First-principles data

Within r²SCAN+rVV10, orthorhombic Ac₃AlS₆ in Cmc2₁ is found to have a heat of formation of -2.25 eV/atom.
F in an interstitial position (Fᵢ) in wurtzite-stannite Cu₂HgGeS₄ in Pmn2₁ was studied in r²SCAN, against HSE06's band edges, where its donor level below the CBM equals 1.08 eV, its acceptor charge transition level referenced to the VBM equals 0.10 eV and its distance of the deepest charge transition level from the closer band edge equals 0.10 eV.
A (100)-oriented surface of monoclinic Cu₂ZnSiTe₂Se₂ in C2 was studied in HSE06, as a correction to r²SCAN+rVV10 (remark: about 0.6 eV more on a face of like energy), where its IP (HSE06, most stable facet) equals 4.96 eV and its HSE06 electron affinity equals 3.40 eV.
triclinic Gd₈Al₇SiO₂₄ in P1̄ was studied in HSE06, where its computed energy gap equals 0.00 eV.
Within r2SCAN, the (20-21) surface of Co13Pt3 in P-6m2 is found to have a specific surface energy of 2.26 J/m².
Within r2SCAN, orthorhombic Mn₂Ni in Immm is found to have a shear modulus of 53 GPa and a Young's modulus E of 137 GPa.
A (110)-oriented surface of chalcopyrite ZnSiP₂ in I4̄2d was studied in r2SCAN (remark: on (110), next to P and Si), where its final-state energy for H₂ dissociation onto adjacent sites (r2SCAN) equals -1.33 eV.
rhombohedral Sr₄MoO₆ in R3̄c was studied in r2SCAN, where its shear modulus equals 48 GPa and its Young's modulus E equals 125 GPa.
orthorhombic InSbSe in Pnma was studied in DD-RSH-CAM with spin-orbit coupling, where its computed Eg^dir − Eg (DD-RSH-CAM) equals 0.15 eV.
Within r²SCAN+rVV10, tetragonal Ca₄In₂O in I4₁/amd is found to have a heat of formation of -1.29 eV/atom.
A (0001)-oriented surface of rhombohedral Zr₅C₄ in R3̄m was studied in the study of adsorption in HSE06 (starting from r²SCAN's structures), where its adsorption energy E_ads of H at the HSE06 level equals -1.30 eV, its adsorption energy E_ads of Cl at the HSE06 level equals -2.99 eV and its hydrogen adsorption energy minus chlorine adsorption energy with the HSE06 hybrid functional equals 1.69 eV.
orthorhombic Y₂Al₃ in Fdd2 was studied in r2SCAN, where its mean formation energy of a set of vacancies equals 1.57 eV.
A (001)-oriented surface of tetragonal NbSiAs in P4/nmm was studied in r2SCAN, where its specific surface energy equals 0.93 J/m².
A (111)-oriented surface of cubic Mg₃Bi₂ in Ia3̄ was studied in r2SCAN, where its ionization potential equals 4.53 eV.
Within r²SCAN+rVV10, CaAsS3 in P21/c is found to have an atomic volume of 22.9 A^3/atom.
Within a learned potential, on slabs that it relaxed and DFT didn't, tetragonal In₄SbTe₃ in I4/mmm (face: (0 0 1)) is found to have a Wulff-averaged surface energy from slabs optimized by a machine learning interatomic potential without DFT relaxation of 0.43 J/m², an area fraction of the dominant facet family in the Wulff shape (MLIP-relaxed slabs, no DFT relaxation) of 47 %, an equilibrium morphology flatness from MLFF-optimised slabs without DFT re-optimisation of 1, an elongation of the Wulff polyhedron based on surface slabs relaxed by a machine-learned force field instead of DFT of 1.05, a Wulff particle sphericity Ψ (surface slabs relaxed by a machine-learning force field, not DFT) of 0.89 and an A({001})/A_total in the Wulff construction (slabs relaxed by MLIP only, not DFT) of 23.3 %.